Computed values

Task: estimate the DFT-PBEsol result for RbNbI$_2$Cl$_4$ [No. 2] (remark: doubtful: the cell and its end members may not have kept one structure).
Answer: excess enthalpy over a mechanical mixture of R$\bar{3}$ RbNbCl$_6$ and R$\bar{3}$ RbNbI$_6$ 12.35 meV/atom